Computed values

Formula, Symmetry, Functional, Elastic constant C13 [GPa], Elastic constant C33 [GPa], Elastic constant C44 [GPa], Poisson's ratio (Hill average), Longitudinal speed of sound in a polycrystal [km/s], Transverse speed of sound in a polycrystal [km/s]
rhombohedral Ba2CaB2O6, R-3m, DFT (PBEsol), 56.50, 82.53, 16.09, 0.395, 4.882, 2.032